Calculated properties

GaNi2La2 (space group Immm, no. 71)
functional: r²SCAN
real part of the dielectric function at 633 nm: -0.15
imaginary part of the dielectric constant at a wavelength of 633 nm: 25

V2WMo2 (space group C2/m)
functional: r²SCAN
real part of the dielectric function at 633 nm: -1.2
imaginary part of the dielectric constant at a wavelength of 633 nm: 28

PaRb8O6 (space group R-3, no. 148)
functional: r2SCAN+rVV10
real part of the dielectric function at 633 nm: 3.2
imaginary part of the dielectric constant at a wavelength of 633 nm: 0.45

Ru5ScY2B2 (space group P4/mbm, no. 127)
functional: r²SCAN
real part of the dielectric function at 633 nm: -3.2
imaginary part of the dielectric constant at a wavelength of 633 nm: 12

AgSbSeS (space group P4/mmm)
functional: r²SCAN
real part of the dielectric function at 633 nm: -6.3
imaginary part of the dielectric constant at a wavelength of 633 nm: 18

Ga3Ru2La2 (space group P-1, no. 2)
functional: r²SCAN
real part of the dielectric function at 633 nm: 0.83
imaginary part of the dielectric constant at a wavelength of 633 nm: 22

In5Mg6 (space group Cmmm, no. 65)
functional: r²SCAN
real part of the dielectric function at 633 nm: -26
imaginary part of the dielectric constant at a wavelength of 633 nm: 28

Au2Pd3Sb2 (space group C2/m, no. 12)
functional: r²SCAN
real part of the dielectric function at 633 nm: -4.6
imaginary part of the dielectric constant at a wavelength of 633 nm: 18

Sb2Se (space group C2/m, no. 12)
functional: r2SCAN+rVV10
real part of the dielectric function at 633 nm: -3.0
imaginary part of the dielectric constant at a wavelength of 633 nm: 17

AlRuY (space group Pnma, no. 62)
functional: r²SCAN
real part of the dielectric function at 633 nm: -1.8
imaginary part of the dielectric constant at a wavelength of 633 nm: 24

SnInAu6 (space group I4/mmm, no. 139)
functional: r²SCAN
real part of the dielectric function at 633 nm: -17
imaginary part of the dielectric constant at a wavelength of 633 nm: 16

CuAl2-type NiTa2
functional: r²SCAN
real part of the dielectric function at 633 nm: -2.1
imaginary part of the dielectric constant at a wavelength of 633 nm: 26

CaAg2Ga3 (space group C2/m)
functional: r²SCAN
real part of the dielectric function at 633 nm: -11
imaginary part of the dielectric constant at a wavelength of 633 nm: 21

Al7Au2Sr3 (space group R-3m, no. 166)
functional: r²SCAN
real part of the dielectric function at 633 nm: -7.9
imaginary part of the dielectric constant at a wavelength of 633 nm: 19

Au3PdSr2Ge4 (space group P-4m2, no. 115)
functional: r²SCAN
real part of the dielectric function at 633 nm: -7.9
imaginary part of the dielectric constant at a wavelength of 633 nm: 11

ZnPd3Y4 (space group Pmm2, no. 25)
functional: r²SCAN
real part of the dielectric function at 633 nm: -4.1
imaginary part of the dielectric constant at a wavelength of 633 nm: 14

CuNi3Ca2Sb4 (space group P-4m2, no. 115)
functional: r²SCAN
real part of the dielectric function at 633 nm: -0.49
imaginary part of the dielectric constant at a wavelength of 633 nm: 7.2

Pd6CuAg2 (space group Fmmm)
functional: r²SCAN
real part of the dielectric function at 633 nm: -11
imaginary part of the dielectric constant at a wavelength of 633 nm: 17

HfAu2Zn8 (space group Immm)
functional: r²SCAN
real part of the dielectric function at 633 nm: -4.4
imaginary part of the dielectric constant at a wavelength of 633 nm: 28

Al7Cu16Tm6 (space group Fm-3m, no. 225)
functional: r²SCAN
real part of the dielectric function at 633 nm: -9.2
imaginary part of the dielectric constant at a wavelength of 633 nm: 15

Rh3Sc2Si (space group P63/mmc, no. 194)
functional: r²SCAN
real part of the dielectric function at 633 nm: 0.39
imaginary part of the dielectric constant at a wavelength of 633 nm: 28

PtNi2Sc2 (space group P4/mbm, no. 127)
functional: r²SCAN
real part of the dielectric function at 633 nm: -7.0
imaginary part of the dielectric constant at a wavelength of 633 nm: 23

RhFeTa2 (space group P4/mmm, no. 123)
functional: r²SCAN
real part of the dielectric function at 633 nm: -0.11
imaginary part of the dielectric constant at a wavelength of 633 nm: 20

Mg3RuRh2In3 (space group P-62m)
functional: r²SCAN
real part of the dielectric function at 633 nm: -4.0
imaginary part of the dielectric constant at a wavelength of 633 nm: 17

Zn3Zr2Sc3 (space group Immm, no. 71)
functional: r²SCAN
real part of the dielectric function at 633 nm: 1.5
imaginary part of the dielectric constant at a wavelength of 633 nm: 21

Zn3CuNi5 (space group P-62m, no. 189)
functional: r²SCAN
real part of the dielectric function at 633 nm: -9.5
imaginary part of the dielectric constant at a wavelength of 633 nm: 16

GaPd5Y2 (space group I4mm, no. 107)
functional: r²SCAN
real part of the dielectric function at 633 nm: -2.1
imaginary part of the dielectric constant at a wavelength of 633 nm: 21

CuRuLa (space group Imma, no. 74)
functional: r²SCAN
real part of the dielectric function at 633 nm: -0.91
imaginary part of the dielectric constant at a wavelength of 633 nm: 24

Ti8C5 (space group R-3m, no. 166)
functional: r²SCAN
real part of the dielectric function at 633 nm: 1.7
imaginary part of the dielectric constant at a wavelength of 633 nm: 13

Zr6AuC4 (space group Cmcm)
functional: r²SCAN
real part of the dielectric function at 633 nm: 4.9
imaginary part of the dielectric constant at a wavelength of 633 nm: 13

PdRh2MgB (space group P4/mmm, no. 123)
functional: r²SCAN
real part of the dielectric function at 633 nm: -1.9
imaginary part of the dielectric constant at a wavelength of 633 nm: 25

SnZr4 (space group Imma, no. 74)
functional: r²SCAN
real part of the dielectric function at 633 nm: -0.34
imaginary part of the dielectric constant at a wavelength of 633 nm: 22